DFT results

MgLaPd₄In₂(112̄0) surface [R3̄m], 6.8 Å thick / r2SCAN / work function Φ 3.9 eV